Calculated properties

r²SCAN run on rhombohedral barium nitride hydride (R-3m) finished: bulk elastic modulus = 35 GPa
r²SCAN run on ZrTaAl (Imma) finished: density of states at the Fermi level with spin-orbit coupling = 0.94 per eV per atom, cohesive energy per atom with spin-orbit coupling (SOC) = 5.86 eV/atom
r2SCAN+rVV10 shifted to the HSE06 gap run on trigonal NaCaScCl₆ (P-31c) finished: photon energy hν at the 1 per micron onset of direct absorption = 5.59 eV, computed onset–gap separation (E_onset − E_gap) = 0.11 eV, photon energy hν at the 10 per micron onset of direct absorption = 5.63 eV, linear absorption coefficient (direct transitions, 589 nm) = 0.00 per μm, ideal PCE at 0.5 μm absorber thickness (direct transitions only) = 0.0 %
r2SCAN+rVV10 run on cubic PbTe₃ (Im-3m) finished: optical absorption per unit volume of a small spherical particle in water between 400 and 700 nm = 9.1 μm²/μm³, optical absorption per unit volume of a small spherical particle in water between 700 and 1350 nm = 6.8 μm²/μm³
HSE06 run on monoclinic Ba₃Ge₄P₆ (P2₁/m) finished: computed band gap Eg = 1.12 eV
r²SCAN run on hexagonal Zr₆Bi₂As (P-62m) finished: first-neighbor distance r(Zr–As) = 2.71 angstrom, first-neighbor distance r(Zr–Bi) = 2.99 angstrom
r²SCAN run on tetragonal strontium peroxide (I4/mmm) finished: effective mass of electrons = 0.60 m_e
r2SCAN+U+rVV10 run on monoclinic Li₂MnI₅ (Cm) finished: effective electron mass along a* = 0.19 m_e, electron effective mass along the b axis = 3.4 m_e, c-axis electron effective mass = 25 m_e
r²SCAN run on monoclinic Am(HF)(BF₄)₂F (P2₁/m) finished: spin splitting between the valence band edges = 3.25 eV, opposite-spin CBM relative to the overall CBM = 2.58 eV
r2SCAN+rVV10 run on triclinic C₁₆H₂₀MnN₁₀O₄S₂ (P-1) finished: nitrogen 2p occupation number per atom = 3.6, nitrogen 2p band centre (filled states only, valence band top at zero) = -5.67 eV, hydrogen 1s occupation number per atom = 0.5, hydrogen 1s band centre (filled states only, valence band top at zero) = -7.78 eV, sulfur 3p occupation number per atom = 4.3, sulfur 3p band centre (filled states only, valence band top at zero) = -2.83 eV
r²SCAN run on monoclinic La₄Au₅Ge₂ (P2/m) finished: computed band gap with SOC = 0.00 eV
r²SCAN run on VNiRuGe (I-4m2) finished: first-neighbor distance r(Ni–Ge) = 2.59 angstrom, first-neighbor distance r(V–Ni) = 2.59 angstrom, first-neighbor distance r(V–Ru) = 2.59 angstrom